Computed values

orthorhombic WO₂Cl₂ (No. 42) by r²SCAN+D4 => density 4.55 g/cm3, energy relative to competing phases -21 meV atom⁻¹; vs experiment: WO2Cl2 (orthorhombic): density = 4.67 g/cm³ (298 K)
cubic InTaRu₂ (No. 225) by DFT-r2SCAN => net spin moment 0.00 μB per atom
trigonal ZnYPS (No. 156), temperature: 300 by Boltzmann equation in PET-MAD, on a structure that the potential relaxed and DFT didn't => Tr(κ_L)/3 at 300 K (BTE, ML interatomic potential) 7.81 W m⁻¹ K⁻¹, phonon thermal conductivity in the direction of highest conductivity at 300 K from Boltzmann transport calculations with an ML potential 8.05 W m⁻¹ K⁻¹, κ_L along the lowest-κ direction at 300 K (MLIP, BTE) 7.31 W m⁻¹ K⁻¹, ratio of κ_L along the most conductive direction to that along the least conductive at 300 K (Boltzmann transport, ML interatomic potential) 1.10, mean phonon thermal conductivity κ_ph at 300 K for isotopically pure material (Boltzmann transport, machine-learned force field) 7.91 W m⁻¹ K⁻¹, phonon ⟨Γ/ω⟩ at 300 K (MLIP, BTE) 1.7 %
half-Heusler SnNiTi (No. 216), temperature: 300 by Boltzmann equation in r²SCAN => r²SCAN-calculated mean κ_ph at 300 K 17.7 W m⁻¹ K⁻¹; vs experiment: thermal conductivity = 8 W/(m K) (half-Heusler, polycrystal, 298 K, approximate, total, arc melted and annealed, steady state)
triclinic S₄O₁₁ (No. 1) by r²SCAN+rVV10 => density 2.54 g/cm3, energy relative to competing phases 23 meV atom⁻¹, cohesive energy 4.03 eV per atom
VMnCo3Sn (P3m1) by DFT-r2SCAN => volume 12.8 Å³ per atom
cubic ZnLiN (No. 216) by DFT-r2SCAN => hole effective mass in the heaviest direction 0.872 m0, VB1–VB2 splitting at the VBM 0.00 eV
HBO2 (P21) by r²SCAN+rVV10 => density 2.68 g/cm3, energy relative to competing phases 27 meV atom⁻¹, cohesive energy 5.59 eV per atom; vs experiment: HBO2 (cubic, P-43n): density = 2.487 g/cm³ (single crystal)